Computed values

diamond cubic silicon [Fd-3m], C_i-Pt_Si pair, charge -1, spin 1/2, about Cs symmetry, nucleus: Si with 4 Si at 2.30 to 2.36 Å, 3.36 Å from the atom with the most spin, mean of 2 alike; HSE06 hybrid DFT (remark: the isotropic part lacks core polarization); isotropic hyperfine interaction with the ²⁹Si nucleus -25.4 MHz; b(²⁹Si) (A∥ = a + 2b) -3.49 MHz
CH adsorbed on N-precovered Ru(0001) with 3.9 N atoms per nm², surface cell area 1.02 nm²; RPBE//rev-vdW-DF2 (remark: the same calculation in rev-vdW-DF2 missed its lab check on clean surfaces; the search may have missed a lower arrangement of the layer); ΔE_form (ref. CH4(g) and H2(g)) 1.37 eV; ΔE_ads relative to the clean surface (positive = weaker adsorption) 0.50 eV
amorphous GaZnO_x (Ga/Zn = 5/1), O atom (neighbours Ga at 1.82 Å (which has 4 O), Ga at 1.87 Å (4 O), Zn at 1.93 Å (4 O); 3.18 Å from the defect) at an O vacancy holding two H (charge 0; as two H on metals; the missing O was bonded to 3 Ga; nearest metals Ga at 1.6 Å, Ga at 2.0 Å, Ga at 2.1 Å, Ga at 3.5 Å and Ga at 3.5 Å); r²SCAN ΔSCF (remark: not checked against measurements; a learned potential made the glass); EB(O 1s) − ⟨EB(O 1s, defect-free film)⟩ 0.57 eV
thermal ALD of IrAl on Al/Ir-terminated IrAl(110) from Ir(Me-amd)(CO)2, then Al(N(CH3)2)3, then H2, doses: 10 Pa for 2 s then 100 Pa for 10 s then 100 Pa for 10 s, with 5 s purges, Me-amd: N,N'-dimethylacetamidinate; a mean-field microkinetic model on rev-vdW-DF2 (worse than guessing on published processes) (remark: this model missed its lab check; growth from the precursor alone may be false; the precursor already loosens a ligand as it lands; the model has no sink for the precursor's carbon, so any that stays limits growth; by-products leave only because the model's crowding weakens their binding; unlimited, CVD-like growth from an endless supply of gas, off the film's composition, with solid C favoured); net growth per cycle of aluminum at a deposition temperature of 200 °C 2.4 atoms/nm²; net growth per cycle of iridium at a deposition temperature of 200 °C 9.8 atoms/nm²; net growth per cycle of aluminum at a deposition temperature of 300 °C 69 atoms/nm²; net growth per cycle of iridium at a deposition temperature of 300 °C 970 atoms/nm²
polar orthorhombic HfO2 with Ce substituting for 37.5% of the cations, zero external stress, one Hf20Ce12O64 SQS supercell, one domain, index 1 for the long axis and 3 for the polar axis, pointing along P relative to fluorite; r²SCAN+rVV10 (remark: the polar phase is strongly distorted; functionals disagree widely); e33 (clamped-ion) 0.47 C/m2; relaxed-ion minus clamped-ion piezoelectric constant e33 0.40 C/m2
La3TlC [Pm-3m], relaxed using the r2SCAN functional; r2SCAN meta-GGA; product of bulk resistivity and electron mean free path, ρ₀λ, for constant mean free path 34.6 ×10⁻¹⁶ Ω m²
bcc W(100) after random deposition of 8.1 H atoms/nm² and subsequent annealing, mean over 2 configurations, 161 Å² surface unit cell; r²SCAN + Boltzmann transport (remark: this method missed its lab check; the bare face reconstructs in this cell); 1 - p (0 for a specular surface) 0.784; thickness-normalized surface resistivity contribution, Δρ·t per surface, thick film 15.26 μΩ cm nm
InGaZnO4 in the amorphous state, In atom (with a share of the trapped electrons; neighbours O at 2.32, 2.37 and 2.51 Å; nearest metal Zn at 3.05 Å; 3.56 Å from the defect) at interstitial H (charge -1; as a hydroxyl; nearest metals Ga at 2.4 Å, In at 2.6 Å, Ga at 2.7 Å, Zn at 2.8 Å and In at 3.3 Å); r2SCAN meta-GGA (remark: such values missed their lab check, which had only other elements; a learned potential made the glass; it may ionize in a larger cell; metals trap two of the electrons, and in HSE06 such forms are almost never as stable as charge +1); ¹¹⁵In NMR quadrupolar coupling parameter C_Q 230 MHz; electric field gradient asymmetry parameter 0.80